When LaAuIn₃ [No. 42] is calculated with r²SCAN, the DOS within ~0.4 eV of EF is 0.300 states/eV per atom, the G_Hill is 31.17 GPa, the aggregate Young's modulus Y (VRH) is 81.69 GPa, the ν_VRH is 0.310, the longitudinal sound velocity vl (polycrystalline) is 3.574 km s⁻¹ and the polycrystalline shear wave velocity is 1.874 km s⁻¹.

When neutral antisite Zn on the Al sublattice in Mg₃ZnAl₃Ge₂ [No. 157] (vs. pure elements, 27 atoms/cell) is calculated with GGA-PBEsol, the formation energy E_f is -0.07 eV.

We ran PET-OMat-S (machine-learned potential) on a neutral native Y interstitial in Y₆ZnGeN₈ [No. 111] (vs. pure elements, 32 atoms/cell) and found that its formation energy E_f is -0.98 eV.

When Te replacing Se (site 5 of 5) in MgZn₅SSe₅ [No. 6] (sublattice concentration 1/10) is calculated with HISS, the computed widest band gap in the vicinity of the Fermi level is 2.785 eV and the computed E_LUMO − E_HOMO is 2.785 eV.

We ran HSE06 on a neutral vacancy on the As sublattice (next to 2 Ga and 2 In) in In₂Ga₃AlAs₆ [No. 3] (vs. pure elements, 24 atoms/cell) (remark: doubtful: it includes the strain energy of another functional's geometry) and found that its formation energy E_f is 3.03 eV.

When a neutral vacancy on the Ni sublattice in Nb₃Ni₂ [No. 139] (supercell of 25 atoms) is calculated with r²SCAN, the DOS within ~0.4 eV of EF is 0.938 states/eV per atom.

We ran PET-OMat-S (machine-learned potential) on AgIn [P6/mmm] and found that its V/N is 23.6 A^3/atom.

We ran r²SCAN on Ge replacing In (next to 1 As and 3 P) in In₂Ga₄PAs₅ [No. 156] (sublattice concentration 1/8) and found that its a-axis lattice constant is 4.078 Å, its c-axis length is 20.08 Å, its average distance from the dopant site to its 4 nearest neighbors is 2.444 Å and its ΔV_atom/V_atom is -0.323 %.